First-principles data

According to r²SCAN+U, LiNbO3-type LiUO3 has a mean atomic volume of 13 Å^3/atom. According to r²SCAN+rVV10, a neutral indium vacancy in orthorhombic Pm2InTe (Cmcm, orthorhombic) (remark: 4f moments left out) has a change in total supercell magnetisation on introducing a vacancy of 0.00 μ_B. According to DFT-HSE06, orthorhombic HfMoN2 (Pnma, orthorhombic) has a formation energy per atom of -1.2 eV atom⁻¹. At the r²SCAN+U level, orthorhombic W3O8 (Pbam, orthorhombic) shows a theoretical VBM–CBM gap of 0.0 eV.